Simulation summary

r²SCAN+U run on LiCuP₃O₉ (P2₁2₁2₁) finished: Neel temperature = 0.30 K, mean field temperature = 0.97 K, Curie Weiss temperature = -0.86 K, magnon bandwidth = 0.53 meV, fastest magnon speed = 0.29 km/s, slowest magnon speed = 0.07 km/s
r²SCAN+rVV10 run on KMnNpSe3 (P21/m) finished: mean Bader basin volume (K) = 21.7 Å³, mean Bader basin volume (Mn) = 14.1 Å³, mean Bader basin volume (Np) = 22.0 Å³, mean Bader basin volume (Se) = 37.6 Å³
r2SCAN meta-GGA run on Sr2Pd6SiB (R-3m) finished: elastic constant (C11) = 160 GPa, elastic constant (C12) = 77.1 GPa, elastic constant (C13) = 95.8 GPa, elastic constant (C33) = 158 GPa, elastic constant (C44) = 36.3 GPa, elastic constant (C14) = -13.1 GPa
r2SCAN meta-GGA run on Cs2MgPd3F12 (R-3m) finished: theoretical band gap = 0.00 eV
r2SCAN meta-GGA run on Cu₆NiGeS₈ (F4̄3m) finished: energy of formation = -0.38 eV per atom
r2SCAN meta-GGA run on LiTl₃Zr₂S₆ (C2/m) finished: field gradient Vzz (Li) = -0.022 ×10²¹ V/m², field gradient's asymmetry (Li) = 0.27, quadrupole coupling size (Li) = 0.021 MHz, highest NQR line (Li) = 0.011 MHz, field gradient Vzz (Zr) = -0.30 ×10²¹ V/m², field gradient's asymmetry (Zr) = 0.59
r2SCAN meta-GGA run on NiPd₂Sb₄ (C2/m) finished: elastic constant (C46) = 15.7 GPa
r²SCAN+rVV10 run on Rb₃La₃NpSe₈ (R3̄m) finished: net moment = 0.00 μB per atom
r2SCAN meta-GGA run on Ti₅Sn₃S (P6₃/mcm) finished: theoretical band gap with spin-orbit coupling = 0.00 eV
r²SCAN+rVV10 run on C₁₃H₁₂ClNO₃S (P1̄) finished: electron density of states mass = 12 m_e, effective density of conduction states at 300 K = 1e+21 per cm³, distance to the next conduction band = 0.01 eV, hole mass = 10 m_e, hole density of states mass = 8.2 m_e, effective density of valence states at 300 K = 5.8e+20 per cm³
r2SCAN meta-GGA run on YIr₂Al₉ (I4₁/amd) finished: theoretical band gap with spin-orbit coupling = 0.00 eV
r²SCAN+rVV10 run on Ta₃Se₂ (Aem2) finished: elastic constant (C11) = 263 GPa, elastic constant (C12) = 52.6 GPa, elastic constant (C13) = 79.8 GPa, elastic constant (C22) = 118 GPa, elastic constant (C23) = 50.8 GPa, elastic constant (C33) = 221 GPa